DFT results

compound  symmetry  functional  result
hexagonal As7 Ni12 Pr2  P-6  r2SCAN meta-GGA  nearest neighbours (Ni–As) 2.24 Å; nearest neighbours (Pr–As) 3.03 Å
cubic Ac1 O8 Pd6 Rb1  Pm-3  r2SCAN meta-GGA  nearest neighbours (Pd–O) 2.10 Å; nearest neighbours (Ac–O) 2.52 Å; nearest neighbours (Rb–O) 2.63 Å
orthorhombic Au1 Ca4 N2 Sn1  Amm2  r2SCAN meta-GGA  nearest neighbours (Ca–N) 2.38 Å; nearest neighbours (Au–Sn) 2.73 Å
tetragonal Co1 Fe1 Ti6  I4/mmm  r2SCAN meta-GGA  nearest neighbours (Ti–Co) 2.58 Å; nearest neighbours (Ti–Fe) 2.58 Å; nearest neighbours (Ti–Ti) 2.84 Å
triclinic C4H12F3FeN2O4S  P-1  r²SCAN+rVV10  nearest neighbours (N–H) 1.03 Å; nearest neighbours (H–C) 1.08 Å; nearest neighbours (O–S) 1.46 Å; nearest neighbours (H–F) 1.86 Å; nearest neighbours (Fe–F) 1.89 Å
triclinic C13H3BBr6F2N2S  P-1  r²SCAN+rVV10  nearest neighbours (C–H) 1.08 Å; nearest neighbours (C–N) 1.34 Å; nearest neighbours (C–C) 1.36 Å; nearest neighbours (B–F) 1.38 Å; nearest neighbours (C–S) 1.72 Å; nearest neighbours (C–Br) 1.84 Å
trigonal Ag1 La1 O8 Se2  P-3m1  r2SCAN meta-GGA  nearest neighbours (Se–O) 1.61 Å; nearest neighbours (La–O) 2.38 Å; nearest neighbours (Ag–O) 2.62 Å
monoclinic Li4 O6 Pd1 Pu1  C2  r2SCAN meta-GGA  nearest neighbours (Li–O) 1.99 Å; nearest neighbours (Pd–O) 2.04 Å; nearest neighbours (Pu–O) 2.17 Å